Computed values

When an adsorbed scandium atom on the Al/Sc-terminated (211) facet of Al3Sc in the cubic L1_2 phase (bulk-terminated, minimum-surface-energy termination) is calculated with RPBE (remark: the same calculation in r2SCAN missed its lab check on pure metals' adatoms; a lower path may exist; uses lower magnetic states in which it wasn't relaxed), the migration energy Em for motion across [01-1] is 1.42 eV, the E_f + Em, diffusion ⊥ [01-1], stoichiometric, 300 °C is 2.70 eV and the Em across [01-1] (from the lowest metastable state on the path) is 1.25 eV. When the 12 O atoms (those within 4 Å of the defect) at interstitial H (charge -1; as H on metal; nearest metals Ga at 1.6 Å, Zn at 2.1 Å, In at 2.7 Å, Zn at 3.2 Å and Ga at 3.3 Å) in non-crystalline In–Ga–Zn oxide with [In]:[Ga]:[Zn] = 1:3:6 is calculated with DFT-r2SCAN (remark: not checked against measurements; a learned potential made the glass; usually not the lowest form at this charge; includes a lasting rearrangement of the glass; without the cell's charged background, about 0.2 eV higher per unit of positive charge), the mean O 1s binding energy shift in the initial-state approximation, relative to the same atoms without the defect is -0.23 eV. When H2 adsorbed on hydroxylated m-ZrO2(-111), 4.5 bridging OH nm⁻² (molecularly adsorbed at 0.75 per nm²) is calculated with HSE06-D3//r2SCAN+rVV10 (remark: not checked against measurements), the adsorption energy (negative if bound) is -0.19 eV. When the gas-phase reaction AlH2(Me-amd) → AlH2(CH3NC(CH3)NCH2) + H (Me-amd: N,N'-dimethylacetamidinate) is calculated with rev-vdW-DF2//PBE0-D3(BJ) (remark: not checked against measurements), the enthalpy of reaction at 298 K is 351.4 kJ/mol. When the point defect N(O) in α-alumina (charge-neutral paramagnetic centers with 1 unpaired electron, N_def = 1×10^20 cm^-3) is calculated with HSE06 (partly with r2SCAN force constants) + T-matrix and Boltzmann transport (remark: the same calculation in r2SCAN missed its lab check; leaves out scattering by the defect's spin or reorientation), the mean phonon scattering rate at 2 THz due solely to defect-induced IFC changes is 0.035 ns⁻¹, the mean phonon scattering rate at 3 THz due solely to defect-induced IFC changes is 0.21 ns⁻¹, the mean phonon scattering rate at 4 THz due solely to defect-induced IFC changes is 0.79 ns⁻¹, the mean phonon scattering rate at 6 THz due solely to defect-induced IFC changes is 7.0 ns⁻¹, the mean phonon scattering rate at 8 THz due solely to defect-induced IFC changes is 23 ns⁻¹ and the mean phonon scattering rate at 12 THz due solely to defect-induced IFC changes is 53 ns⁻¹. We ran harmonic transition-state theory on r2SCAN+rVV10//rev-vdW-DF2 on the reaction SiH4* → SiH3* + H* on Mo(110) precovered with 4.5 N(CH3)2 per nm² (1.12 nm² cell) (remark: the same calculation in rev-vdW-DF2 missed its lab check on clean surfaces' barriers; the layer rearranges into a higher form than its reference, and a lower one may exist) and found that its log10 of the backward rate constant in site⁻¹ s⁻¹ at 300 °C and unit coverages is 0.6 and its log10 of the reactive sticking coefficient at 300 °C, neglecting site blocking by the layer is 0.0. We ran RPBE//r2SCAN+rVV10 on the reaction Al(CH3)3(g) + H* → Al(CH3)2* + CH4(g) (exchange with a surface group; the two bonds swap partners) at a surface Si atom at a step's edge on hydrogen-terminated 4H-SiC (000-1) with bilayer-height steps (2.62 nm² simulation cell) (remark: not checked against measurements) and found that its pre-reaction adsorption energy, negative when bound is 0.13 eV, its energy of reaction between isolated reactants and isolated products is 0.25 eV, its reaction energy from separated reactants to adsorbed products, before desorption is 0.39 eV and its ΔE_des of the gaseous product is -0.14 eV. When the H-transfer step from adsorbed CH3C(C)CH2 to the Ru(10-15) surface, CH3C(C)CH2* → CH3C(C)CH* + H* is calculated with optB88-vdW//rev-vdW-DF2 (remark: not checked against measurements), the energy change of the surface reaction, each species adsorbed on its own is -0.36 eV. When a ferroelectric o-phase (Pca21) ZrO2 (001) layer between two grounded N-terminated MoN (0001) contacts (tFE = 8 cation layers, MoN (NiAs type) strained to the FE, abrupt interfaces, single domain, P referenced to Fm-3m fluorite) is calculated with LDA on r2SCAN+rVV10 geometries (remark: not checked against measurements; the electrode is strained by up to 7.6%; an electrode reconstructed), the normal component of the electric field within the film (negative if directed against the polarisation) is 7.7 MV/cm. When gaseous WOCl4 is calculated with PBE0-D3(BJ), the W-Cl bond length (central atom to ligand) is 2.282 Å, the W-O bond length (central atom to ligand) is 1.661 Å, the IAO partial charge of the central W atom is 1.54 e and the QTAIM charge on the central W atom is 2.67 e. When CH3C(CH)NCCHN* dissociation into CH3C(CH)NC* and HCN* on the Co/Si-terminated CoSi(100) surface is calculated with harmonic transition-state theory on optB88-vdW//rev-vdW-DF2 (remark: the same calculation in rev-vdW-DF2 missed its lab check on barriers), the 200 °C forward rate constant, log10(k/s⁻¹) is 1.4, the 300 °C forward rate constant, log10(k/s⁻¹) is 3.5, the 400 °C forward rate constant, log10(k/s⁻¹) is 5.1 and the log10 of the backward rate constant in site⁻¹ s⁻¹ at 300 °C and unit coverages is 3.6. When one He atom in methylated silica glass (SiCOH) with equal numbers of methyl groups and Si atoms (simulation cell Si22C22O33H66) (site of lowest insertion energy in one supercell, nearest atom of the unperturbed glass 2.59 Å from its center, tightest contact He–H 2.62 Å) is calculated with r2SCAN on r2SCAN+rVV10 geometries (remark: not checked against measurements; the glass is a bond-switching model), the E_sol (vs. free gas, < 0 if bound) is 0.00 eV. We ran PBEsol on rescaled r2SCAN geometries on an isolated 0.84 nm thick (100) slab of platinum silicide (Pnma) (slab of 12 atomic layers cleaved to leave Si 0.96 Å above the underlying Pt plane on each face) (remark: not checked against measurements) and found that its energy ΔE above the bulk crystalline phase (T = 0 K) is 0.391 eV per atom and its surface excess energy based on nominal area at 0 K is 1.76 J/m2. We ran scalar-relativistic r2SCAN on an isolated pair of neutral F and Ru atoms (lowest electronic state found) and found that its energy difference ΔE between the second-lowest and lowest electronic configurations found at a separation of 0.2 Å is 0.44 eV, its energy difference ΔE between the second-lowest and lowest electronic configurations found at a separation of 0.6 Å is 0.11 eV, its energy difference ΔE between the second-lowest and lowest electronic configurations found at a separation of 0.7 Å is 0.39 eV, its energy difference ΔE between the second-lowest and lowest electronic configurations found at a separation of 0.8 Å is 0.51 eV, its energy difference ΔE between the second-lowest and lowest electronic configurations found at a separation of 0.9 Å is 0.46 eV and its energy difference ΔE between the second-lowest and lowest electronic configurations found at a separation of 1 Å is 0.32 eV. We ran r2SCAN-D4//ωB97X-D3(BJ) on the gas-phase dissociative electron attachment e⁻ + ReOCl2 → ReCl2 + O⁻ (remark: not checked against measurements) and found that its thermodynamic threshold (T = 0 K) is 5.29 eV. We ran collision-limit rate theory on PBE0-D3(BJ)//ωB97X-D3(BJ) on the gas-phase protolysis CuCl + CH3CH(CH3)OH → Cu(CH3CH(CH3)O) + HCl (remark: the same calculation in ωB97M-V missed its lab check on rates; no saddle was found, and the real rate may be far lower; the pair may be trapped as a complex) and found that its base-10 logarithm of an upper limit to the limiting high-pressure rate constant k∞ in cm³ molecule⁻¹ s⁻¹ at 100 °C is -27.0, its base-10 logarithm of an upper limit to the limiting high-pressure rate constant k∞ in cm³ molecule⁻¹ s⁻¹ at 200 °C is -23.5, its base-10 logarithm of an upper limit to the limiting high-pressure rate constant k∞ in cm³ molecule⁻¹ s⁻¹ at 300 °C is -21.1 and its base-10 logarithm of an upper limit to the limiting high-pressure rate constant k∞ in cm³ molecule⁻¹ s⁻¹ at 400 °C is -19.5. We ran ωB97M-V//PBE0-D3(BJ) on the gas-phase reaction Zn(NMe2)2 + H2S → Zn(NMe2)(SH) + HNMe2 (remark: not checked against measurements; the reactants first form a complex; the barrier from the reactants' complex may be much higher) and found that its one-step enthalpic barrier at 298 K, measured from the isolated reactants is -10.8 kJ/mol, its ΔG‡ (298 K, 1 bar), one step, relative to separated reactants is 31 kJ/mol, its ΔG‡ (500 K, 1 bar), one step, relative to separated reactants is 60 kJ/mol and its ΔG‡ (700 K, 1 bar), one step, relative to separated reactants is 89 kJ/mol. When the reaction H2* + Cl* → HCl* + H* on Al/Ni-terminated NiAl(110) precovered with 8.5 Cl per nm² (periodic surface cell of 0.94 square nanometres) is calculated with harmonic transition-state theory on optB88-vdW//rev-vdW-DF2 (remark: the same calculation in rev-vdW-DF2 missed its lab check on clean surfaces' barriers; the barrier may be too high, as the path starts above the reactants' lowest state; the layer rearranges into a higher form than its reference, and a lower one may exist), the log₁₀(k1/s⁻¹), forward step, per site with θ = 1 for each adsorbed reactant, T = 200 °C is -3.8, the log₁₀(k1/s⁻¹), forward step, per site with θ = 1 for each adsorbed reactant, T = 300 °C is -1.5, the log₁₀(k1/s⁻¹), forward step, per site with θ = 1 for each adsorbed reactant, T = 400 °C is 0.1 and the log10 of the backward rate constant in site⁻¹ s⁻¹ at 300 °C and unit coverages is 3.7. When an O atom (bonded to 2 In and 1 Ga; 2.78 Å from the defect) at an O vacancy (charge +2; the missing O was bonded to 4 In; nearest metals In at 2.3 Å, In at 2.3 Å, In at 2.5 Å, In at 3.0 Å and In at 3.2 Å) in amorphous In-Ga-O with In:Ga = 3:1 is calculated with DFT-r2SCAN (remark: not checked against measurements; a learned potential made the glass; includes a lasting rearrangement of the glass; without the cell's charged background, about 0.2 eV higher per unit of positive charge; with the core hole its sign may differ), the O 1s BE shift (initial state only) vs. mean O BE of the defect-free film is -0.12 eV and the initial-state ΔBE(O 1s) vs. the same atom without the defect is 0.12 eV. When an O atom (bonded to 2 Ga and 1 Zn; 2.56 Å from the defect) at interstitial H (charge -1; as H on metal; nearest metals Ga at 1.7 Å, Zn at 1.7 Å, Ga at 3.0 Å, In at 3.3 Å and Ga at 3.4 Å) in amorphous form of InGaZnO4 is calculated with DFT-r2SCAN (remark: not checked against measurements; a learned potential made the glass; the structure isn't a minimum in HSE06; usually not the lowest form at this charge; without the cell's charged background, about 0.2 eV higher per unit of positive charge; with the core hole its sign may differ), the O 1s BE shift (initial state only) vs. mean O BE of the defect-free film is -0.41 eV and the initial-state ΔBE(O 1s) vs. the same atom without the defect is -0.50 eV. We ran HSE06 + transition-state theory with a kT/h prefactor on an O vacancy near the interface of amorphous Al2O3 on amorphous InGaZnO4 (6.4 Å into the amorphous InGaZnO4 from interface 1, total charge +2, reaction: H in the O vacancy + H on a nearby anion → the vacancy + H2) (remark: one path at one site in one model; may include a change elsewhere in the stack; not checked against measurements) and found that its order of magnitude, log10(k/s⁻¹), of the forward rate with zero-point vibrational energy correction at 125 °C is 7.3, its order of magnitude, log10(k/s⁻¹), of the forward rate with zero-point vibrational energy correction at 400 °C is 9.8, its log10 of the reverse-reaction rate per second with zero-point vibrational energy correction, 125 °C is 7.8 and its log10 of the reverse-reaction rate per second with zero-point vibrational energy correction, 400 °C is 10.1. We ran r2SCAN with HSE06 band edges + a polaron self-interaction correction on the point defect Er(Si) in sinoite (disilicon dinitride oxide) (at the chemical-potential limit giving the lowest formation energy, Δμ(Er) = -4.05 eV, Δμ(Si) = -1.6 eV (elemental references)) (remark: not converged with the cell's size; the guest's 4f shell is frozen; not checked against measurements) and found that its formation energy (charge 0, Fermi level at VBM) is 5.43 eV. When interstitial H next to interstitial H in HfSiO4 (I41/amd) (charge -2) is calculated with DFT-r2SCAN (remark: such values missed their lab check, which had only other elements; the frozen core may make Hf's shifts 10 to 20% too large), the defect-induced change in the 4f binding energy of one hafnium atom 2.9 Å from the center of the defect (initial-state model, relative to the perfect crystal) is -0.58 eV and the defect-induced change in the 4f binding energy of one hafnium atom 3.3 Å from the center of the defect (initial-state model, relative to the perfect crystal) is -0.91 eV. When the point defect Al(i) in monoclinic hafnium oxide (P2_1/c) (using elemental reference phases for the atomic chemical potentials) is calculated with r2SCAN with HSE06 band edges (remark: a lower state may be missing; an unsure finite-size correction; not checked against measurements), the defect formation energy at mid-gap is -0.38 eV and the favoured charge state with the Fermi energy at the middle of the band gap is 3 e. When gas-phase silyl group transfer between Zn(CH3)2 and SiH4 producing Zn(SiH3)(CH3) and CH4 is calculated with CCSD(T)//ωB97X-D3(BJ) (remark: not checked against measurements), the ΔH_rxn at 298 K is -30.2 kJ/mol. We ran DFT-HSE06 on hydrogen interstitial defect in a-In-Ga-O, In/Ga = 1/2 (180-atom cell, configuration 3, Fermi energy at the conduction band edge, ½H2 reference) (remark: a learned potential made the glass; not checked against measurements) and found that its defect formation energy at the lowest-energy site, q = +1 is -0.74 eV, its formation energy at the most stable site in charge state -1 (hydride only at charge -1) is 0.70 eV and its lowest formation energy over all sites for a hydroxyl next to two trapped electrons at charge -1 is 0.40 eV. When the reaction RhCp(CO)* → Rh(Cp)* + CO* on Si-terminated MnP-type RhSi(011) (axes b < a < c) is calculated with harmonic transition-state theory on r2SCAN+rVV10//rev-vdW-DF2 (remark: the same calculation in rev-vdW-DF2 missed its lab check on barriers), the 200 °C forward rate constant, log10(k/s⁻¹) is 12.2, the 300 °C forward rate constant, log10(k/s⁻¹) is 12.3, the 400 °C forward rate constant, log10(k/s⁻¹) is 12.4 and the log10 of the backward rate constant in site⁻¹ s⁻¹ at 300 °C and unit coverages is 11.6. When the gas-phase addition OsO4 + SiH4 → OsO3(SiH3)(OH) is calculated with ωB97X-D3(BJ) (remark: a species has a lower, rearranged form), the H–Si distance in the product (broken bond) is 3.37 Å, the BO_Mayer(H–Si) of the broken bond in the product is 0.02, the Os-Si distance in the product (new bond) is 2.52 Å, the Mayer bond order between the newly bonded Os and Si atoms in the product is 0.74, the H-O distance in the product (new bond) is 0.98 Å and the Mayer bond order between the newly bonded H and O atoms in the product is 0.91. We ran LAK on r2SCAN geometries on a Ga atom (bonded to 4 O; 3.01 Å from the defect) at an O vacancy holding one H (charge -1; as H on metal; the missing O was bonded to 2 Ga and 2 Zn; nearest metals Ga at 1.4 Å, Ga at 1.7 Å, Ga at 2.1 Å, Ga at 3.0 Å and Ga at 3.6 Å) in amorphous Ga-Zn-O with Ga:Zn = 5:1 (remark: such values missed their lab check; a learned potential made the glass; metals trap two of the electrons, and in HSE06 such forms are almost never as stable as charge +1) and found that its ⁷¹Ga quadrupolar coupling constant C_Q is -11.7 MHz. When Hf0.5Zr0.5O2:La (12.5 cat%) in the monoclinic P21/c phase with compensating V_O on 3.12% of sites (fully relaxed Hf14Zr14La4O62 supercell, one special quasi-random structure) is calculated with r2SCAN+rVV10, the average QTAIM atomic charge of La is 2.15 e, the average QTAIM atomic charge of Hf is 2.71 e, the average QTAIM atomic charge of Zr is 2.67 e and the average QTAIM atomic charge of O is -1.35 e. When a single In interstitial in silicon-rich amorphous SiN:H with 13% H content (+1 charge state, average over supercells) is calculated with DFT-r2SCAN (remark: the glass is a bond-switching model; an electronic state is unsure), the total magnetic moment at the transition state of migration is 0 μ_B, the nearest-neighbor distance of In at the transition state of migration is 2.18 Å and the glass strain energy at the top of the migration barrier is 1.80 eV. When CH3CH2CH adsorbed on Ru/Si-terminated CsCl-type RuSi(110) is calculated with RPBE//rev-vdW-DF2 (remark: the same calculation in rev-vdW-DF2 missed its lab check), the formation energy with CH4(g) and H2(g) as reference states is 3.46 eV.